{"formula": "BiMnO3", "sg": "Pnma", "case": "(100) surface, 11.2 Å film", "xc": "PBEsol", "density of states within about 0.2 eV of the Fermi energy [states/eV per atom]": 0.115, "spin polarization P close to the Fermi level [%]": 100, "largest on-site spin moment [μB]": 3.315}
{"formula": "orthorhombic AlCu3Ti2", "sg": "Cmmm, No. 65", "case": "(010)-oriented surface, 6.3 Å film", "xc": "TASK", "density of states within about 0.2 eV of the Fermi energy [states/eV per atom]": 0.578, "spin polarization P close to the Fermi level [%]": 15.66, "largest on-site spin moment [μB]": 0.850}